Computed values

Within transition-state theory on rev-vdW-DF2//r2SCAN+rVV10, the reaction FC6H4NH2 → C6H5FN* + H* (by N-H scission) on clean (110) surface of molybdenum (at a gas pressure of 10 Pa, in a 1.12 nm² simulation cell) (remark: this method missed its lab check on sticking probabilities) is found to have an Arrhenius activation energy at 250 °C, relative to the adsorbed state of 0.72 eV, a log10(k/s⁻¹) from the adsorbed state at 250 °C of 6.5, a lg(k_rev/s⁻¹), T = 250 °C of 0.8 and a lg of the reactive collision probability at the surface at 250 °C of 0.0. An H atom (neighbours In at 1.77 Å (which has 4 O), Zn at 1.99 Å (4 O); nearest O at 2.53 and 2.76 Å) at an O vacancy holding one H (charge -1; as H on metal; the missing O was bonded to 2 In and 1 Zn; nearest metals In at 2.0 Å, Zn at 2.3 Å, In at 2.5 Å, Ga at 2.8 Å and Ga at 3.4 Å) in amorphous In-Ga-Zn oxide (In:Ga:Zn = 3:2:1) was studied in LAK on r2SCAN geometries (remark: such values missed their lab check, which had only other elements; a learned potential made the glass; it may ionize in a larger cell; metals trap two of the electrons, and in HSE06 such forms are almost never as stable as charge +1), where its C_Q(²H) equals 0.068 MHz and its EFG asymmetry parameter η equals 0.08. Within r2SCAN molecular dynamics, a recoiling N atom in Si3N4 (β-Si3N4 structure, off the threefold axes, bonded to 3 Si, 182-atom cell at 0 K, kicked about 3° off [10-10], 74° from pointing at a bonded neighbour, on a line that passes 0.2 Å from the N atom 4.2 Å ahead, one trajectory after a recoil of 20.6 eV) is found to have a PKA displacement at t = 2.69 fs of 0.45 Å, a PKA displacement at t = 3.39 fs of 0.56 Å, a PKA displacement at t = 5.54 fs of 0.89 Å, a PKA displacement at t = 7.9 fs of 1.22 Å, a PKA displacement at t = 11.64 fs of 1.66 Å and a PKA displacement at t = 17.71 fs of 2.21 Å. an isolated system of one neutral cadmium atom and one neutral tantalum atom (lowest-lying state found, measured from the free-atom dissociation limit) was studied in scalar-relativistic Hartree-Fock (remark: not checked against measurements; lacks spin-orbit coupling, which matters here), where its pair interaction energy at an interatomic distance of 1.8 Å equals 11.75 eV, its pair interaction energy at an interatomic distance of 2 Å equals 5.966 eV, its pair interaction energy at an interatomic distance of 2.2 Å equals 2.931 eV, its pair interaction energy at an interatomic distance of 2.4 Å equals 1.356 eV, its pair interaction energy at an interatomic distance of 2.6 Å equals 0.614 eV and its pair interaction energy at an interatomic distance of 2.8 Å equals 0.290 eV. N atom adsorption on the (111) surface of Cu [Fm-3m] (unreconstructed vicinal (557) surface, close-packed A-type steps (square microfacet), terrace width 12.4 Å, one N per 7.6 Å of step length, N at a mid-terrace fcc hollow site, bound to 3 terrace Cu atoms) was studied in DFT-PBEsol, where its height h above the ideal (unrelaxed) terrace equals 1.04 Å and its shortest N-Cu interatomic distance equals 1.82 Å. Within hybrid DFT (HSE06), the N-vacancy pair (N_O–V_O) in beta-Ga2O3 [C2/m] (charge +2, spin 1/2, on the O site with 4 Ga at a mean 2.01 Å and the O site with 3 Ga at a mean 1.87 Å, about C1 symmetry, nucleus: O with 3 Ga at 1.82 to 1.99 Å, 2.57 Å from the atom with the most spin) is found to have a ¹⁷O principal hyperfine coupling constant (smallest in magnitude) of -27.4 MHz, an intermediate-magnitude principal value of the ¹⁷O hyperfine tensor of -27.6 MHz, an oxygen-17 hyperfine interaction tensor eigenvalue farthest from zero of -58.0 MHz and a core contribution to the ¹⁷O Fermi contact term of 7.99 MHz. Within hybrid DFT (HSE06), a Si dangling bond (backed by two Si and one Ge, a model of the Pb1 centre) near the interface of SiO2 on Si0.75Ge0.25(001) strained to Si (1.0 Å into the Si0.75Ge0.25 from interface 1, total charge -1, reaction: Si-H + H in a bond of the channel → bare Si + H2) (remark: one path at one site in one model; the bonds that change differ from those named; the reactants have a lower arrangement; this method missed its lab check) is found to have an energy of the initial state relative to the neutral dangling bond alone, H2 in the gas and an electron at the conduction edge of Si0.75Ge0.25 of -0.10 eV. Within hybrid DFT (HSE06), interstitial Ga in InGaZnO4 [P2/m] (Ga and Zn ordered in rows, charge +2, spin 1/2, about Cs symmetry, nucleus: O with 1 Ga at 1.91 Å, 1 Zn at 2.08 Å and 2 In at 2.22 Å, 2.96 Å from the atom with the most spin, mean of 2 alike) (remark: this charge is never the stable one) is found to have a ¹⁷O A_iso of -87.9 MHz, an axial component of the ¹⁷O hyperfine tensor, (A∥ − A_iso)/2 of -12.5 MHz, a ¹⁷O quadrupolar coupling constant CQ of -2.67 MHz, an EFG asymmetry parameter η of 0.38, a spin-up minus spin-down electron count in the atom's Voronoi cell of 0.084 electrons and a s contribution to the site's PAW-sphere spin magnetisation of 0.010 electrons. Within harmonic transition-state theory on rev-vdW-DF2, the reaction dmap* → CH3N(CH2)CH2CH(CH3)O* + H* on Ni-terminated δ-Ni2Si(100) (axes b < a < c) (dmap: 1-dimethylamino-2-propoxide) (remark: this method missed its lab check on barriers) is found to have a log10(kf/s⁻¹) at 200 °C of 3.4, a log10(kf/s⁻¹) at 300 °C of 5.0, a log10(kf/s⁻¹) at 400 °C of 6.2 and a log10 of the reverse rate constant in s⁻¹ at 300 °C, per site at unit coverages of 7.3. Within harmonic transition-state theory on optB88-vdW//rev-vdW-DF2, BH* → B* + H* on Rh(211) (remark: the same calculation in rev-vdW-DF2 missed its lab check on barriers; no saddle was found on the path) is found to have a log10 of the reverse rate constant in s⁻¹ at 300 °C, per site at unit coverages of 10.5. C on O's site next to a vacancy of O in HfZrO4 [Pc] (an ordered alloy, in its lowest form at each charge) was studied in DFT (r2SCAN) (remark: not checked against measurements), where its lowest eigenvalue of the elastic dipole tensor in charge state +2, with the Fermi level at the VBM (positive for lattice expansion) equals 1.4 eV, its intermediate principal value of the elastic dipole tensor (positive = expansive) for charge state +2, Fermi level at the VBM equals 5.5 eV and its largest eigenvalue of the defect force-dipole tensor at charge +2, with the Fermi level at the valence band edge (positive when the defect expands the lattice) equals 7.3 eV. Nb5Si3B [P63/mcm] (r²SCAN geometry) was studied in r2SCAN with spin–orbit coupling, where its resistivity–mean free path product for transport along a, constant-λ approximation equals 18.1 ×10⁻¹⁶ Ω m², its ρ₀λ product along c (constant mean free path approximation) equals 15.1 ×10⁻¹⁶ Ω m² and its resistivity times electron mean free path (same λ for all states, from the directional mean of the conductivity) equals 17.0 ×10⁻¹⁶ Ω m². Within r2SCAN+rVV10, the reaction Hf(NMe2)4 → HfC8H24N4(H)* (in which the surface's O-H bond parts, with what it took from the surface in brackets; Hf(NMe2)4 = tetrakis(dimethylamido)hafnium) at a full inhibitor layer of hexanethiol (bound by HexSH + OH* → C6H13S* + H2O; 4.2 per nm²) on amorphous HfO2 with 6.7 OH per nm² (1.19 nm² cell) (remark: one patch of a glass that a learned potential made) is found to have a QTAIM charge of the reacting O atom at the transition state of -1.35 e, a QTAIM charge of the reacting H atom at the transition state of 0.58 e and a QTAIM charge of the reacting N atom at the transition state of -1.21 e. Within rev-vdW-DF2//r2SCAN+rVV10, NH adsorbed on bare Ge(100), with buckled dimers (p(2×2)) (coverage 0.78 per nm², intact) (remark: the same calculation in r2SCAN+rVV10 missed its lab check; at best metastable, as a reacted form is lower in r2SCAN+rVV10) is found to have an adsorption energy E_ads (negative = exothermic) of -3.77 eV. Within rev-vdW-DF2, the reaction 10 Al(CH3)2Cl(g) + TiF4(g) + 7/2 H2(g) → TiAl(s) + 4 Al(CH3)2F(g) + 5 Al(CH3)Cl2(g) + 7 CH4(g) (remark: this method missed its lab check, putting depositions too far uphill) is found to have a ΔEel for the reaction of -4.62 eV, a ΔG at 200 °C with each gas at 1 bar of -4.25 eV, a ΔG at 300 °C with each gas at 1 bar of -4.28 eV and a ΔG at 400 °C with each gas at 1 bar of -4.30 eV. Within DFT (r2SCAN), C15 TiCr2 (r²SCAN geometry) is found to have a ballistic conductance per unit area across the (001) plane of 0.557 ×10¹⁵ S/m², a ballistic conductance per unit area across the (110) plane of 0.569 ×10¹⁵ S/m² and a ballistic conductance per unit area across the (111) plane of 0.567 ×10¹⁵ S/m². CH2CH_ads → C2H2_ads + H_ads on silicon-terminated CoSi2(111) was studied in harmonic transition-state theory on r2SCAN+rVV10//rev-vdW-DF2 (remark: the same calculation in rev-vdW-DF2 missed its lab check on barriers), where its log10(kf/s⁻¹) at 200 °C equals 4.1, its log10(kf/s⁻¹) at 300 °C equals 5.7, its log10(kf/s⁻¹) at 400 °C equals 6.8 and its log10 of the reverse rate constant in s⁻¹ at 300 °C, per site at unit coverages equals 3.5. Within CCSD(T)//PBE0-D3(BJ), the gas-phase reaction Bi(NEtMe)3 → Bi(NEtMe)2 + NEtMe (remark: not checked against measurements) is found to have a bond dissociation energy at 298 K (as an enthalpy) of 198.1 kJ mol⁻¹. Within rev-vdW-DF2 with spin-orbit coupling, rhombohedrally stacked 3L-InSe in the AbbA BccB CaaC configuration (stacking listed bottom to top, anions in uppercase) (remark: not checked against measurements) is found to have an average electrostatic potential at the atoms of layer 2 relative to those of layer 1 (layers numbered from the bottom) of 10.2 mV and an average electrostatic potential at the atoms of layer 3 relative to those of layer 2 (layers numbered from the bottom) of -26.5 mV. A Zn atom (bonded to 4 O at 1.93 to 2.01 Å) (the higher in coupling of 2 such) in amorphous In-Zn-O with In:Zn = 1:1 (pristine, quenched model 2) was studied in r2SCAN with semicore states (remark: such values missed their lab check; a learned potential made the glass), where its nuclear quadrupole coupling constant C_Q of ⁶⁷Zn equals 20.5 MHz. an extra Cu atom in amorphous SiO2 (Fermi level at mid-gap) was studied in PBEsol on r2SCAN geometries (remark: not checked against measurements; a learned potential made the glass), where its most stable charge state equals 1 e. the exchange reaction MoI4(g) + Si2H6(g) → MoHI3(g) + SiH3SiH2I(g) was studied in transition-state theory with Eckart tunneling on PW6B95-D3(BJ)//ωB97X-D3(BJ) (ωB97X-V for some structures) (remark: not checked against measurements), where its log10(k∞/cm³ molecule⁻¹ s⁻¹) at 100 °C equals -22.8, its log10(k∞/cm³ molecule⁻¹ s⁻¹) at 200 °C equals -21.0, its log10(k∞/cm³ molecule⁻¹ s⁻¹) at 300 °C equals -19.8 and its log10(k∞/cm³ molecule⁻¹ s⁻¹) at 400 °C equals -18.9. Within HSE06 ΔSCF on r2SCAN+rVV10 geometries, a C atom (in C2H4O2; bonded to 3 H and C) of reacted acetic acid (turned into C3H7O2 (with CH3 from the slab, on Si)) on (101)-oriented α-cristobalite SiO2 with surface concentrations of 2.4 × 10¹⁴ OSi(CH3)3/cm² and 2.4 × 10¹⁴ OH/cm² (θ = 0.61 nm⁻²) (remark: its lab check passed, but had no case like this; one of several forms of this termination; other products may be lower) is found to have a C 1s BE (vs. E_vac of the adsorbate-free surface, one-point calibration to experiment) of 289.87 eV. One CH4 molecule in hydrogenated amorphous carbon (a-C:H) with 36% H (modelled as C96H54) was studied in transition-state theory on r2SCAN+rVV10 (remark: not checked against measurements; the glass is a bond-switching model; uncertain by an order of magnitude or more; a real film may be far more permeable; in some cells a lower path may be missing), where its median log10 gas permeability over 5 cells (mol·m⁻¹·s⁻¹·Pa⁻¹, dilute limit, 25 °C) equals -58.3, its median log10 gas permeability over 5 cells (mol·m⁻¹·s⁻¹·Pa⁻¹, dilute limit, 200 °C) equals -42.4 and its median log10 gas permeability over 5 cells (mol·m⁻¹·s⁻¹·Pa⁻¹, dilute limit, 400 °C) equals -34.3.